DFT results

At the r2SCAN meta-GGA level, C₆Ni₆₀Y₁₁ [Im3̄m, no. 229] shows a density of 8.00 g/cm^3, a signed distance to the hull of all other phases (positive above) of 19 meV per atom, a cohesive energy Ec of 5.04 eV/atom and a DOS(EF) of 0.65 per eV per atom.
At the r2SCAN meta-GGA level, CrFe3As4 [P-42m] (remark: the magnetic order is undecided) shows a maximum on-site magnetic moment of 2.89 μB, a Js of 0.41 T, a magnitude of the spin polarisation P at the Fermi energy of 27 % and an E(lowest non-FM order) − E(FM) of -49 meV per magnetic atom.